{"formula": "BaGe2O2N2", "sg": "Pbcn", "xc": "r2SCAN meta-GGA", "modulus of the germanium nuclear quadrupole coupling e²Qq/h [MHz]": 25.0, "highest zero-field quadrupole resonance frequency of the Ge nuclei [MHz]": 4.13, "EFG Vzz (O) [×10²¹ V/m²]": 8.07, "electric field gradient asymmetry η at the oxygen nucleus": 0.15, "modulus of the oxygen nuclear quadrupole coupling e²Qq/h [MHz]": 4.99, "highest zero-field quadrupole resonance frequency of the O nuclei [MHz]": 1.49}